## TiN(111), with a full layer of O in the places of the next N, and H on one O in three, surface Ti atom (bonded to 3 O, and to 2 F of the adsorbate; 1.0 Å above the adsorbate-free surface's top heavy atom) beside reacted F2 (split into 2 × F (on Ti)), coverage 1.08 per nm²
r²SCAN ΔSCF on r²SCAN+rVV10 geometries results
remark: its lab check passed, but had no case like this; an idealized termination; other products may be lower
Ti 2p3/2 CLS relative to the substrate component: 1.76 eV
initial-state contribution to the Ti 2p3/2 core-level shift relative to the substrate peak: 1.75 eV
final-state contribution to the Ti 2p3/2 core-level shift relative to the substrate peak: 0.01 eV

## bare, unpassivated (001) surface of the C54 polymorph of TiSi2, surface Ti atom (bonded to 8 Si, and to O of the adsorbate; level with the adsorbate-free surface's top heavy atom) beside intact adsorbed H2O, adsorbed at an areal density of 0.64/nm²
PBEsol ΔSCF on r²SCAN+rVV10 geometries results
remark: its lab check passed, but had no case like this; the thin slab distorts; the surface is metastable, as it has a lower form
Ti 2p3/2 CLS relative to the substrate component: 0.61 eV